Computed values

PdFeCo6 (Cmmm) by PET-OMat-S (machine-learned potential) → bulk modulus 171 GPa
Zr2WTi2C5 (R-3m), R-3m order with 0% unlike pairs by r2SCAN → lattice constant a 3.171 Å, lattice constant c 38.88 Å, density 7.684 g/cm³, mean distance to the nearest neighbour 2.219 Å